Simulation summary

HSE06 gives Ga3AlN4 (space group Pmm2) an a-axis lattice constant of 3.157 Å, a b-axis length of 6.315 Å and a cell length c of 4.460 Å. r2SCAN predicts that substitutional Zn on the Si site (Zn_Si) (6-fold site) in BaSi4O9 (space group P-6c2) (site fraction 1/8) has an a-axis lattice constant of 6.569 Å, a cell length c of 9.691 Å, an average bond length at the dopant site (6 nearest neighbors) of 1.992 Å and a relative variation of the volume per atom of 5.201 %. r²SCAN+D3(BJ) gives Hf2Zr2TaSe10 (space group P-3m1) an a-axis lattice constant of 3.715 Å and a cell length c of 30.96 Å. r2SCAN gives Mg3Pd (space group P63/mmc) an a-axis lattice constant of 4.634 Å, a cell length c of 8.342 Å, a crystal density of 3.839 g/cm³, a mean nearest-neighbour distance of 2.698 Å and a minimum atomic pair distance r_min of 2.676 Å. r2SCAN gives Al substituting for Zn (site 1 of 3) in MgZnSSe (space group Cm) (1 in 9) an a-axis lattice constant of 14.74 Å, a b-axis length of 4.063 Å, a cell length c of 9.527 Å, an average bond length at the dopant site (4 nearest neighbors) of 2.389 Å and a relative variation of the volume per atom of 0.930 %. PBEsol predicts that SrFeB (space group P4/nmm) has an a-axis lattice constant of 3.693 Å, a cell length c of 8.661 Å, a crystal density of 4.338 g/cm³, a mean nearest-neighbour distance of 2.339 Å and a minimum atomic pair distance r_min of 1.976 Å. r2SCAN gives W4Mo4Si12GeC19 (space group R3m) an a-axis lattice constant of 6.237 Å and a cell length c of 41.70 Å. HSE06 predicts that Sr2SnSb2 (space group Cmc21) has an a-axis lattice constant of 4.493 Å, a b-axis length of 21.69 Å, a cell length c of 7.128 Å, a crystal density of 5.139 g/cm³, a mean nearest-neighbour distance of 3.072 Å and an average nearest-neighbor distance for antimony atoms of 2.891 Å. r2SCAN gives Ni substituting for Co in Fe6CoPt (space group Pmmm) (1 in 4) an a-axis lattice constant of 2.886 Å, a b-axis length of 4.141 Å, a cell length c of 8.233 Å, an average bond length at the dopant site (8 nearest neighbors) of 2.489 Å and a relative variation of the volume per atom of 0.166 %. r2SCAN predicts that Ti5Co3 (space group P4/mmm) has an a-axis lattice constant of 2.991 Å and a cell length c of 12.69 Å. r2SCAN predicts that Hf substituting for Ti in Ti2CoPd (space group P4/mmm) (1 in 16) (remark: doubtful) has an a-axis lattice constant of 2.903 Å, a cell length c of 6.906 Å, an average bond length at the dopant site (12 nearest neighbors) of 2.826 Å and a relative variation of the volume per atom of 0.788 %. r2SCAN predicts that substitutional Cd on the Cu site (Cd_Cu) in CuSnSb (space group F-43m) (site fraction 1/8) has an a-axis lattice constant of 6.596 Å, an average bond length at the dopant site (8 nearest neighbors) of 3.024 Å and a relative variation of the volume per atom of 3.803 %. r2SCAN gives substitutional Te on the Sn site (Te_Sn) in LiNbO3-type zinc tin trioxide (space group R3c) (site fraction 1/8) an a-axis lattice constant of 5.298 Å, a cell length c of 14.07 Å, an average bond length at the dopant site (6 nearest neighbors) of 2.150 Å and a relative variation of the volume per atom of 1.432 %. PBEsol gives Ge8SSe6Te (space group P1) an a-axis lattice constant of 3.932 Å, a b-axis length of 6.972 Å and a cell length c of 13.58 Å. r2SCAN predicts that Mg2Zn3S4Se (space group Imm2) has an a-axis lattice constant of 3.915 Å, a b-axis length of 3.927 Å and a cell length c of 27.86 Å. r2SCAN gives MgInBi (space group Pnma) an a-axis lattice constant of 8.102 Å, a b-axis length of 5.011 Å and a cell length c of 8.432 Å.